crystal, space group, system, functional, remark, result, experimental value
Pb2MoTi3, #65, -, DFT-PBEsol, -, B0 127 GPa, -
LaTiPt2Ge2, P-3m1, -, SevenNet-l3i5 (machine-learned potential), -, Voigt–Reuss–Hill shear modulus 24.96 GPa; Young's modulus E in the Hill approximation 69.86 GPa; elastic modulus C11 188.1 GPa; elastic modulus C12 124.9 GPa; elastic modulus C13 82.66 GPa; elastic modulus C33 129.8 GPa, -
AgPS3, Immm, -, revPBE0, -, calculated minimum direct energy gap 3.241 eV; optical transition energy (median) 8.851 eV, -
Y6ScGaN8, P2/m, +1.5% biaxial strain in the (001) plane, DFT-r2SCAN, -, longest Sc–neighbour distance in the first coordination sphere 2.384 Å; relative change in the (001) interplanar spacing -0.738 %, -
Zn5SnSe4Te2, Pmm2, -, DFT-r2SCAN, -, ρ 6.315 g/cm^3; average nearest-neighbour interatomic distance 2.739 Å; lattice parameter along the a axis 3.520 Å; unit cell dimension b 11.53 Å; c-axis lattice parameter 6.590 Å; Zn-site bond length averaged over the 6 nearest neighbours 2.810 Å, -
SiSn, P63mc, -, PET-OMAD-S (machine-learned potential), without LO-TO splitting, highest optical phonon frequency at Γ 338 cm⁻¹, -
rocksaline MoMgN2, -, +4.5% shear deformation between [11-20] and [0001], DD-RSH-CAM, -, calculated minimum direct energy gap 2.463 eV; optical transition energy (median) 5.977 eV, -
SnPdU, #194, -, DFT-HSE06, -, calculated E_gap 0.00 eV, "band gap = 0 eV (CaIn2 type, a metal, no gap)"
C3H6MoN2O6, P21/m, at 1.5 GPa, r²SCAN+rVV10, -, lattice parameter along the a axis 7.118 Å; unit cell dimension b 6.514 Å; c-axis lattice parameter 8.187 Å; ρ 2.486 g/cm^3; average nearest-neighbour interatomic distance 1.219 Å; shortest H nearest-neighbour distance 0.977 Å, -
Cu4KRbCl4I2, #6, -, DFT-PBEsol, doubtful, harmonic mean of the directional hole effective masses 2.387 m0, -
Ni4Pt3Mn, #123, (001) in-plane biaxial strain of -1%, PBEsol+DMFT, not the ground state, highest long-lived on-site d-electron moment in the paramagnetic (PM) phase 3.458 μ_B; maximum equal-time d-shell moment 3.634 μ_B, -
C4H7BrINS2, #9, -3% [100] uniaxial strain, rVV10, -, harmonic mean of the directional hole effective masses 2.177 m0; energy difference ΔE with respect to the unstrained lattice 0.194 meV atom⁻¹; uniaxial stress (tension positive) -0.137 GPa, -
Pd3MnZr4, #123, -, DFT-r2SCAN, -, ρ 8.576 g/cm^3; average nearest-neighbour interatomic distance 2.836 Å; lattice parameter along the a axis 3.231 Å; c-axis lattice parameter 13.71 Å; mean first-shell distance ⟨R⟩ for the Zr site 2.985 Å, -
B1 yttrium antimonide, -, -, DFT-r2SCAN, -, isotropic Poisson ratio (VRH) 0.241; longitudinal sound velocity vl (polycrystalline) 4.472 km s⁻¹; transverse elastic wave velocity in the polycrystal 2.611 km s⁻¹; θD from elastic constants 277.5 K, -
Ni3PtCo2, #156, (0001) in-plane biaxial strain of -2.4%, MACE-MPA-0 (machine-learned potential), -, volume 11.7 Å³/atom, -
In3Ra2BaSi3H3, #146, -, DFT-r2SCAN, -, volume 24.4 Å³/atom, -